DFT results

PET-OMat-S (machine-learned potential) run on AgSbS (Pnma) finished: K0 = 39 GPa
PBEsol run on FeNiSi2 (P4/mmm) finished: vL (polycrystal) = 6.366 km/s, isotropic aggregate VS = 2.609 km/s, Debye temperature ΘD from the average sound velocity = 399.9 K
PBEsol run on ordered Hg0.5Mg0.5Se (Pmc21), +2.4% biaxial strain in the (001) plane finished: calculated smallest valence-to-conduction band gap at the same k-point = 0.574 eV
HSEsol run on Sc6Al2O (Fm-3m) finished: DOS within ~0.2 eV of EF = 0.811 states/eV per atom
r2SCAN run on MgNbCu4 (F-43m), on the lattice of MgZrCu4 finished: mean distance to the closest neighbouring atom = 2.616 Å, average Nb-site bond length (16 nearest neighbors) = 2.936 Å
PET-OMat-S (machine-learned potential) run on MgAgScTe3 (Cm) finished: V/N = 34.7 A^3/atom
PBEsol run on Ba2AuIn3 (Cm), at 4 GPa (remark: without LO-TO splitting) finished: highest phonon wavenumber at q = 0 (without LO–TO splitting) = 155 1/cm
r2SCAN run on Zr3TaCN3 (Amm2) finished: DOS within ~0.2 eV of EF = 0.305 states/eV per atom